First-principles data

1. potassium hexafluoroplatinate(V) (R-3m), Sr_K defect, 25% Sr doping: HSEsol (remark: doubtful: the run may have ended in a false, metastable or unconverged electronic or spin state) density of states within about 0.4 eV of the Fermi level 0.639 states/eV per atom
2. MgYRh (P-62m): PET-OMAD-S (machine-learned potential) shear modulus (Hill average) 35.64 GPa, Young's modulus (Hill average) 93.57 GPa, elastic constant C11 124.4 GPa, elastic constant C12 58.34 GPa, elastic constant C13 67.81 GPa, elastic constant C33 113.4 GPa
3. La2Hf2O5Se2 (I4/mmm), (101) surface, 12.0 Å film: hybrid DFT (HSE06) ionization energy 4.42 eV
4. Nb3Cu2 (I4/mmm), W_Nb defect (next to 2 Cu and 12 Nb), 1/15 substitution: AM05 density of states within about 0.4 eV of the Fermi level 0.598 states/eV per atom